Simulation summary

crystal & symmetry & system & theory & remark & result \\
\hline
Cu substituting for Si at the coincidence interface of tetragonal MoSi2(110) with Ti-terminated TiN(111) & - & one solute atom per 0.71 nm², matched at 4:9 surface cells, rotated by 0.1°, TiN strained by 0.9% and 0.6% & RPBE & not checked against measurements; an idealized interface, with no sites tried inside the TiN & lowest segregation energy, referenced to a substitutional site in bulk MoSi$_2$ (negative values favour segregation) -0.59 eV \\
Si vacancy on Ni/Si-terminated δ-Ni2Si(001) & - & ideal surface with the energetically preferred termination & GGA-PBEsol & the same calculation in r2SCAN missed its lab check on pure metals' adatoms; its lowest form is Si vacancy plus Ni vacancy plus Ni adatom; a lower path may exist; a lower form of the defect may exist; may not be converged with the cell's size; this ideal face wouldn't be stable in equilibrium & migration barrier across [010] 1.23 eV; relative saddle energy (path ⊥ [010], unreconstructed defect taken as zero) 1.19 eV \\
lutetium-doped wurtzite Al$_{0.67}$Sc$_{0.33}$N (12.5% of cation sites) & - & zero stress, one Al$_{26}$Sc$_{16}$Lu$_6$N$_{48}$ special quasirandom structure (SQS) & GGA-PBEsol & - & √(C$_{33}$^D/ρ) 7.02 km s⁻¹ \\
ZnInGaO$_4$ & R3m & point defect W$_{Zn}$, under the most favourable growth conditions for the dopant, Δμ_W = -0.36 eV and Δμ_Zn = -0.21 eV relative to the elemental phases & r2SCAN with HSE06 band edges & an unsure finite-size correction; not checked against measurements & defect formation energy of the +4 charge state for E$_F$ at the valence band edge -8.86 eV; defect formation energy of the +3 charge state for E$_F$ at the valence band edge -6.76 eV; energy of defect formation with the Fermi level at the gap centre -2.80 eV \\
Mo & Im$\bar{3}$m & tin on the molybdenum sublattice at the γ$_{us}$ configuration for (110) slip by 1/2[1$\bar{1}$1] & r²SCAN & - & Bader charge of Sn at the site nearest the fault plane -0.25 e; nearest-neighbour distance of Sn at the site closest to the fault plane 2.788 Å; net atomic charge of Sn from Bader analysis, far from the fault -0.23 e; nearest-neighbor distance of Sn far from the fault 2.801 Å; relaxation volume Ω$_{rel}$ in the bulk-like region distant from the fault 4.0 Å^3 \\
the reaction Al(C2H5)3* + RuCl2(CO)3* → Al(C2H5)3Cl* + RuCl(CO)3* on Al-terminated RuAl(100) & - & - & r2SCAN+rVV10//rev-vdW-DF2 & the same calculation in rev-vdW-DF2 missed its lab check; only an estimate, as no saddle converged & ΔE‡ from the separately adsorbed reactants 0.25 eV \\
W_Si in RhSi(011) (MnP type, Si termination, depth 2.6 Å) & - & cell edges b₀ < a₀ < c₀ & rev-vdW-DF2 & a whole plane shifted sideways, so it may depend on the slab's size & vertical position of W above the clean surface's outermost atoms -2.29 Å; off-centre displacement of the tungsten atom 0.27 Å; W–Rh NN distance 2.38 Å; W–Si NN distance 2.81 Å; atoms-in-molecules (AIM) charge of tungsten 1.09 e; maximum host-atom displacement 0.46 Å \\
diamond cubic Si & Fd-3m & Ir on Si's site, charge +1, atom: Si with 1 Ir at 2.33 Å and 3 Si at 2.38 Å, 2.3 Å from the defect & HSE06 ΔSCF on r2SCAN geometries & such values missed their lab check; one k-point can split like atoms by about 0.3 eV; the frozen core may make Si's shifts 10 to 20% too large & Si 2p binding energy shift with respect to the pristine bulk 0.48 eV \\
fragmentation of an isolated FeBr(CO) molecule into FeBr⁻ and CO upon electron attachment & - & - & CCSD(T)//ωB97X-D3(BJ) & not checked against measurements & thermodynamic energy threshold E$_{thr}$ at 0 K -0.09 eV \\
an O vacancy near the interface of amorphous HfO2 on amorphous Al2O3 & - & 0.5 Å into the amorphous HfO2 from interface 2, at a site bonded to 1 Al + 3 Hf & TASK & one site in one model; the same calculation in HSE06 missed its lab check & spacing of the (q/q−1) and (q+1/q) charge transition levels, U_eff = ε(q/q−1) − ε(q+1/q), at q = 0 0.62 eV \\
TiO$_2$ in the rutile structure with Al on 1 of the Ti sites and H on 1 of the interstitial sites in 8 formula units & - & (101) film strained to lattice-match SnO$_2$, minimum-energy configuration among those sampled, P1 space group, ideal rutile coordinate system & r2SCAN+rVV10 & not checked against measurements; for one orientation of the dopants & unit-cell edge length a 4.810 Å; unit-cell edge length b 4.687 Å; c 2.918 Å; formula unit volume V$_{fu}$ 32.83 Å^3; maximum lattice angle deviation from 90° 3.5 degrees \\
MFM capacitor at V = 0 (film: Pca21 Hf$_{0.5}$Zr$_{0.5}$O$_2$ (001), both electrodes: Mo (110)) & - & 8 cation planes thick, ordered alloy, bcc Mo strained to fit the film, abrupt single-domain model, polarization counted from cubic fluorite, with 1/6 O removed for each outermost cation at its top interface, polarized away from the top interface & RPBE on r2SCAN+rVV10 geometries & not checked against measurements & top-contact Schottky barrier for electrons minus that of the stoichiometric contact 0.06 eV \\
a-SiO$_2$ (4.1 OH/nm²) & - & reaction O-H* + AlMe2(OiPr) → O-AlMe(OiPr)* + CH4 (AlMe2(OiPr) = isopropoxodimethylaluminium) at a full inhibitor layer of acetic acid (bound by AcOH + OH* → C2H3O2* + H2O; 3.4 per nm²), in-plane cell area 1.45 nm² & r2SCAN+rVV10 & an unconfirmed saddle; one patch of a glass that a learned potential made; the slab has a lower form & atoms-in-molecules (AIM) charge of the reacting O atom at the transition state -1.53 e; atoms-in-molecules (AIM) charge of the reacting H atom at the transition state 0.44 e; atoms-in-molecules (AIM) charge of the reacting Al atom at the transition state 2.50 e; atoms-in-molecules (AIM) charge of the reacting C atom at the transition state -0.64 e \\
Ni$_2$Al$_3$ (0001) & P$\bar{3}$m1 & outer planes as cut: Al/Ni/Al/Ni at depths of 0.0/1.0/1.7/2.4 Å, axes: 4.0 × 4.0 × 4.9 Å & RPBE//rev-vdW-DF2 & not checked against measurements & surface energy per unit area 1.6 J m⁻² \\
AlN & - & point defect H$_{i}$, charge +1, C3v symmetry, local vibrational mode: the only one, mainly a stretch of N-H & r²SCAN & - & 1D anharmonic fundamental frequency along this mode 3449 cm⁻¹; anharmonic wavenumber of the first overtone 6792 cm⁻¹; anharmonically corrected fundamental band position after H-to-D exchange 2530 cm⁻¹; anharmonicity-corrected H/D isotopic wavenumber ratio 1.363; relative anharmonic shift from the harmonic wavenumber -3.2 % \\
solid Al2(C5H12N2)(Me)4 & - & P2/c molecular crystal with 2 formula units in the primitive unit cell & rev-vdW-DF2 & - & dens. 1.094 g cm⁻³; cell edge length parallel to the unique axis 7.299 Å; lowest optical phonon frequency at Γ 49 cm⁻¹ \\